Task: estimate the rev-vdW-DF2//r²SCAN+rVV10 result for the reaction C4H9S* + NH3 → BuSH + NH2* at a full inhibitor layer of butanethiol (bound by BuSH → C4H9S* + ½ H2; 5.7 per nm²) on bare (0001) face of ruthenium (1.57 nm² cell) (remark: r2SCAN+rVV10 missed its lab check on layers' densities and losses).
Answer: reaction energy (from the separated reactants to the adsorbed products) 0.96 eV, reaction energy (from the separated reactants to the separated products) 1.71 eV and desorption energy of the gaseous product 0.75 eV